Computed values

HSE06 hybrid DFT predicts that F substituting for O (next to 1 Hf and 1 Zr) in Ba2HfZrO6 (P4/mmm) (16.7% F) (remark: doubtful) has a net spin moment of the cell of 0.111 μB and a largest spin moment on one atom of 0.055 μB.
BLYP predicts that a neutral H interstitial in rutile TiO2 (P42/mnm) (24-atom cell) (remark: doubtful) has a net spin moment of the cell of 0.023 μB and a largest spin moment on one atom of 0.004 μB.
PBE+D3(BJ) predicts that Hf2SSe2Te (P3m1) has an energy of formation of -1.29 eV per atom.
MACE-MPA-0+D3(BJ) (machine-learned potential) predicts that a two-dimensional crystal of monoclinic Bi4AsTe4Cl (C2/m) (layer number N = 1) has a cleavage energy of 0.43 J/m².
DFT (PBEsol) predicts that Br substituting for S (site 3 of 3) in Pb3S2Se (P-1) (1 in 12) (remark: doubtful) has a substitution energy of -0.29 eV.
WC predicts that a N atom occupying an O lattice site (N_{O}) (site 10 of 10) in monoclinic TaNbV2O10 (Pm) (with 5% nitrogen) has a net spin moment of the cell of 1 μB and a largest spin moment on one atom of 0.601 μB.
DFT (PBEsol) gives the trigonal In2GaSb3(11-20) surface (P3m1) (9.0 Å thick film) an electron affinity of 3.95 eV.
DFT (PBEsol) predicts that a (110) film of Fe3Ga (about 8 Å thick, with Ru for the outermost Fe) has a net moment of 0.88 μB per atom.